Crystal; System; Theory; Remark; Initial-state O 1s binding-energy shift (relative to its element's mean in the defect-free film) [eV]; Initial-state O 1s binding-energy shift (relative to the same atom without the defect) [eV]
low-density non-crystalline InGaZnO₄ (mass density 5.24 g/cm³); "O atom (bonded to 1 In and 2 Ga; 2.73 Å from the defect) at interstitial H (charge -1; as a hydroxyl; nearest metals In at 2.6 Å, Zn at 2.6 Å, Ga at 3.0 Å, Ga at 3.0 Å and Ga at 3.1 Å)"; DFT (r2SCAN); "not checked against measurements; a learned potential made the glass; metals trap two of the electrons, and in HSE06 such forms are almost never as stable as charge +1; without the cell's charged background, about 0.2 eV higher per unit of positive charge; with the core hole its sign may differ"; -0.08; -0.05